Calculated properties

When Ru2TaTi3 in P4/mmm, No. 123 is calculated with r²SCAN, the resistivity times mean free path along worst axis is 18.3 ×10⁻¹⁶ Ω m². We ran r2SCAN+rVV10 on PdRhSr6 in C2/m, No. 12 and found that its resistivity times mean free path along worst axis is 51.8 ×10⁻¹⁶ Ω m². We ran r²SCAN on Ca2PdPt2 in C2/c, No. 15 and found that its resistivity times mean free path along worst axis is 39.0 ×10⁻¹⁶ Ω m². We ran r²SCAN on InPtSb in P4/nmm, No. 129 and found that its resistivity times mean free path along worst axis is 18.3 ×10⁻¹⁶ Ω m². We ran r²SCAN on ordered Zr1.5Ti0.5Pd in P4mm, No. 99 and found that its resistivity times mean free path along worst axis is 16.8 ×10⁻¹⁶ Ω m². When AgAu2La2 in P4/mbm, No. 127 is calculated with r²SCAN, the resistivity times mean free path along worst axis is 15.8 ×10⁻¹⁶ Ω m². When HfNi4Sc2Si4 in Immm, No. 71 is calculated with r²SCAN, the resistivity times mean free path along worst axis is 27.9 ×10⁻¹⁶ Ω m². When P4Zr7 in C2/m, No. 12 is calculated with r²SCAN, the resistivity times mean free path along worst axis is 42.7 ×10⁻¹⁶ Ω m². When GeSi2Ti3Zr3 in P-62m, No. 189 is calculated with r²SCAN, the resistivity times mean free path along worst axis is 52.7 ×10⁻¹⁶ Ω m². When AuLa2Sb in Cmcm, No. 63 is calculated with r2SCAN+rVV10, the resistivity times mean free path along worst axis is 109 ×10⁻¹⁶ Ω m². We ran r²SCAN on Mg11PdSr in C2/m, No. 12 and found that its resistivity times mean free path along worst axis is 15.7 ×10⁻¹⁶ Ω m². When Pd6ScSn2 in C2/m, No. 12 is calculated with r²SCAN, the resistivity times mean free path along worst axis is 23.4 ×10⁻¹⁶ Ω m².